[DFT (r2SCAN)] 2H-ScCuO2 in No. 194: calculated density = 4.59 g/cm^3, energy above the convex hull of competing phases = 12 meV per atom, cohesive energy per atom = 5.99 eV atom⁻¹
[DFT (r2SCAN)] CeSiO in No. 63: calculated density = 5.67 g/cm^3, energy above the convex hull of competing phases = 52 meV per atom, cohesive energy per atom = 6.05 eV atom⁻¹, D(EF) = 0.73 per eV per atom
[DFT (r2SCAN)] ordered W0.125Mo0.875 in No. 229: calculated density = 11.31 g/cm^3, energy above the convex hull of competing phases = 5 meV per atom, cohesive energy per atom = 5.92 eV atom⁻¹, D(EF) = 0.51 per eV per atom
[r²SCAN+rVV10] Ca3SbBO3 in No. 194: calculated density = 3.47 g/cm^3, energy above the convex hull of competing phases = -37 meV per atom, cohesive energy per atom = 5.67 eV atom⁻¹